First-principles data

r²SCAN run on Ta5V5Cu2 (Pmma), superlattice, 2/2 stacking finished: mean distance from Ta to its 14 nearest neighbours = 2.937 Å
r²SCAN run on TaTiNbMo3 (P2/m), 1 + 1 superlattice finished: mean distance from Ta to its 14 nearest neighbours = 2.975 Å, mean distance from Ti to its 14 nearest neighbours = 2.968 Å